MS2 run on Mg₂In₂I₃BrCl₂ (Fmmm, orthorhombic) (remark: doubtful: it includes the strain energy of another functional's geometry) finished: MgInBr₂Cl–MgInI₂Cl mixing energy (P4/mmm endmembers as reference) = 5.833 meV atom⁻¹
BEEF-vdW run on Mg₂In₂IBr₃Cl₂ (Fmmm, orthorhombic) (remark: doubtful: the cell and its end members may not have kept one structure) finished: MgInBr₂Cl–MgInI₂Cl mixing energy (P4/mmm endmembers as reference) = 6.428 meV atom⁻¹